Computed values

triclinic Ba1 Pt1 Se6 (space group No. 2); MS2 (remark: doubtful: it includes the strain energy of another functional's geometry); formation energy: -0.6 eV atom⁻¹
trigonal In4 N2 P1 Sb1 (space group No. 156); HSE06; formation energy: 0.2 eV atom⁻¹
trigonal Hf1 S4 Se6 Ti4 (space group No. 156); r²SCAN+rVV10 (remark: doubtful: it includes the strain energy of another functional's geometry); formation energy: -1.4 eV atom⁻¹
tetragonal Au1 Ca2 Sn1 (space group No. 123); PBEsol; formation energy: -0.7 eV atom⁻¹
orthorhombic Cs1 Rb1 S2 (space group No. 44); PBEsol; formation energy: -1.0 eV atom⁻¹
tetragonal Ca1 Co1 Cu2 O4 (space group No. 123); PBEsol; formation energy: -1.2 eV atom⁻¹
Cu2SiTeS2 (space group Cc); r2SCAN; formation energy: -0.3 eV atom⁻¹
tetragonal CsN3; r²SCAN+D3(BJ)-ATM; formation energy: -0.2 eV atom⁻¹; vs experimental value: formation enthalpy -0.0257 eV/atom